Simulation summary

Within r²SCAN, ThP2O7 (P21) is found to have an electron self-trapping energy of 1.29 eV, a separation between the self-trapped electron level and the bottom of the conduction band of 2.60 eV and a Th-centered electron polaron level depth of 2.60 eV.